Calculated properties

Formula	Symmetry	System	Functional	Remark	net spin moment [μB per atom]
USb	Pm-3m	-	PBEsol+SOC	-	1.28
CoFe13Ir2	P4/mmm, tetragonal	-	DFT-r2SCAN	-	2.44
Cr6PtRh5 (001) surface	Immm, orthorhombic	film thickness 5.6 Å	v2-sregTM	doubtful: the cells may be in different spin or electronic states, so their differences needn't come from the stated change	0.57
AsMnO8Y2 (100) surface	I-4m2, tetragonal	film thickness 10.6 Å	optPBE-vdW	-	0.17
Pt2PdNi6	P42/mnm	-	DFT-PBEsol	-	0.57
AlCo3	P-6m2, hexagonal	-	WC	-	0.95
CaFe3O4	Pm-3m, cubic	-	DFT-PBEsol	-	1.50
Co7Ti2	-	thin (001)-oriented layer, thickness ≈ 12 Å, Ir substituted for the outermost Co	DFT-PBEsol	-	0.61
GdOCl	P4/nmm	(100) surface, 5.8 Å film	PBEsol+SOC	-	2.32
LaTa2Fe3	P4/mmm	(110) surface, 4.3 Å film	DFT-r2SCAN	-	0.56
AlCoIrV	F-43m, cubic	-	MS0	-	0.50
americium phosphide (110) surface	Fm-3m, cubic	film thickness 11.9 Å	PBEsol+D4	-	3.00
alpha-gadolinium sesquisulfide	-	-	TM	-	2.80
USbSe	P4/nmm	(100) surface, 4.1 Å film	DFT-PBEsol	-	0.98
B2Ba2NiO6	C2/m, monoclinic	-	DFT-r2SCAN	-	0.18
CuFe4Rh5	P4/mmm, tetragonal	-	HISS	-	1.91
Mg3Rh4V (110) surface	P4/mmm, tetragonal	film thickness 6.5 Å	DFT-PBEsol	doubtful	0.00
FeRh2Sn (100) surface	I4/mmm, tetragonal	film thickness 4.1 Å	DFT-HSE06	-	1.21
CoPt4	-	thin (10-11)-oriented layer, ≈7-Å-thick layer, film plane {733} in the underlying cubic frame, outermost Pt exchanged for Pd	DFT-PBEsol	-	0.54
ZrMnP	Pnma	(010) surface, 7.2 Å film	HSE12	-	1.12
NiRh2	Pmmn, orthorhombic	-	HSE03	-	0.62
CrRbSe2 (11-20) surface	R-3m, rhombohedral	film thickness 7.6 Å	DFT-PBEsol	-	0.75
AsFe2Ni (100) surface	I4/mmm, tetragonal	film thickness 7.0 Å	DFT-HSE06	doubtful: the cells may be in different spin or electronic states, so their differences needn't come from the stated change	1.51
NiRh3 (110) surface	Pmmm, orthorhombic	film thickness 6.5 Å	DFT (LDA)	doubtful: the smearing may have much effect on the result	0.01